DFT results

Formula & Symmetry & System & Functional & Remark & Result \\
\hline
eulytine (Bi4Si3O12) & - & Re-for-Bi substitution, 1 out of 8 & DFT (LDA) & doubtful: it includes the strain energy of another functional's geometry & energy of substitution 4.02 eV \\
Cr3Si & Pm-3n & Sb substituting for Cr, 1 in 24 & r2SCAN+SOC & - & N(E) within ~0.4 eV of E_F 0.702 states/eV per atom \\
Si3 Sn1 & P-4m2, #115 & neutral Si-site vacancy (site 1 of 5), supercell size: 24 atoms & DFT-HSE06 & - & calculated E_gap (HOMO-LUMO) 0.000 eV \\
Al1 La2 Rh3 Si4 & P-4m2, #115 & - & rev-vdW-DF2 & - & N(E) within ~0.4 eV of E_F 0.575 states/eV per atom \\
Cu1 S1 Sc1 Se1 & C2/m, #12 & - & PET-OMat-S+D3(BJ) (machine-learned potential) & - & volume per atom 18.7 Å^3/atom \\
Cl1 I1 Rb1(100) & P-1, #2 & d_slab = 13.7 Å & DFT-HSE06 & - & surface energy per unit area 0.15 J m-2 \\
Mg1 O4 Ru1 & - & film with its surfaces parallel to the (001) planes, ~8 Å thick ({101} of the parent tetragonal lattice), outermost O replaced by S & DFT-PBEsol & - & E_vac − E_F 5.76 eV \\
C1 Mo4 N4 Ta1 & P3m1, #156 & neutral Ta-on-Mo antisite (site 1 of 4), relative to the pure elements, supercell of 40 atoms & DFT-r2SCAN & - & ΔE_f -2.09 eV \\